How well do first-principles methods describe LuAlO3 (Pnma)?

Lattice thermal conductivity at 300 K: experiment: 11 W/(m K) (thermal conductivity, perovskite, single crystal, 298 K, undoped, approximate average of literature data) | calculated: Boltzmann equation in r2SCAN 11.11 W/(m K); Boltzmann equation in PET-MAD, on a structure that the potential relaxed and DFT didn't, by the Boltzmann equation in a learned potential 9.92 W/(m K); Boltzmann equation in the hybrid HSE06, by the Boltzmann equation in HSE06 10.61 W/(m K); DFT-r2SCAN 11 W/(m K); Boltzmann equation in the hybrid HSE06 10.6 W/(m K)
Density: experiment: 8.4 g/cm³ (298 K, Ce-activated); 8.34 g/cm³ (perovskite, single crystal); 8.3 g/cm³ (perovskite, single crystal, Ce-activated) | calculated: r2SCAN+D3 8.45 g/cm³; DFT-HSE06 8.36 g/cm³; DFT-PBE 8.12 g/cm³; DFT-r2SCAN 8.37 g/cm³; r2SCAN+D4 8.43 g/cm³; r2SCAN+rVV10 8.43 g/cm³; HSEsol 8.54 g/cm³; PBE0 8.36 g/cm³; SCAN 8.42 g/cm³; DFT-PBEsol 8.39 g/cm³